Calculated properties

When CrNbSi6Ta4 (P2/m) is calculated with HISS, the density of states within about 0.4 eV of the Fermi level is 0.360 states/eV per atom, the spin polarisation near the Fermi level is 4.15 % and the largest spin moment on one atom is 3.443 μB.
When WC-type NbN (P-6m2) (+1.5% shear strain between [11-20] and [1-100]) is calculated with PET-MAD-S 1.6 (machine-learned potential), the energy relative to the unstrained cell is 1.213 meV/atom and the shear stress is 2.481 GPa.
When C4SiTa2W (P3m1) (+2.25% biaxial strain in the (0001) plane) is calculated with PBEsol, the density of states within about 0.2 eV of the Fermi level is 0.511 states/eV per atom, the energy relative to the unstrained cell is 10.81 meV/atom and the mean in-plane stress, positive in tension is 5.917 GPa.
When Pt2Si3 (P63/mmc) (+2% biaxial strain in the (10-10) plane) is calculated with LAK, the calculated band gap is 0.0 eV.
When LaLuO3 (P3m1) (+1.5% uniaxial strain along [11-20]) is calculated with AM05, the hole mass (harmonic mean over directions) is 1.105 m_e.
When NbRu2Ni3Al4 (P4mm) is calculated with SevenNet-0 (machine-learned potential), the bulk modulus is 194 GPa.
We ran TASK on hafnium triselenide (HfSe3) (P21/m) (-3% biaxial strain in the (001) plane, other dimensions held) and found that its onset of strong absorption (10 per μm) is 1.819 eV, its reflectance at 589 nm is 34.34 %, its refractive index at 589 nm is 3.569, its extinction coefficient at 589 nm is 0.931, its refractive index at 193 nm is 2.194 and its extinction coefficient at 193 nm is 1.653.
When B2In2PSb3 (P-4m2) is calculated with N12, the formation energy is 0.3 eV per atom.